First-principles data

Ga2Ni4Nd2Ca (C2/m, monoclinic) was studied in r²SCAN+SOC, where its density of states within about 0.4 eV of the Fermi level equals 0.821 states/eV per atom, its largest spin moment on one atom equals 2.877 μB and its largest orbital moment on one atom, in size equals 0.526 μB.
Within r²SCAN, a neutral copper vacancy defect (Vac_Cu) in BiSnCu (F-43m, cubic) (24-atom simulation cell) is found to have a mean outward shift of the defect site's first shell of neighbours of -0.040 Å and a largest shift of a host atom of 0.127 Å.